Calculated properties

Os4BeB7 in P63mc (no spin) was studied in r²SCAN, where its density ρ equals 12.77 g/cm³, its atomisation energy per atom equals 6.83 eV/atom and its D(E$_F$) equals 0.192 per eV per atom.

AsO$_6$TaTe in P2$_1$, No. 4 was studied in a fit to the RPA's screening (on r2SCAN's bands), where its screening parameter μ equals 1.32 Å⁻¹.